Calculations on rhombohedral CrNaSe2 [R-3m, #166] (T = 600 K) with r²SCAN yield a phonon thermal conductivity along the a axis of 4.1 W/(m·K), a κL along b of 4.1 W/(m·K) and a LTC along the c-axis of 1.4 W/(m·K).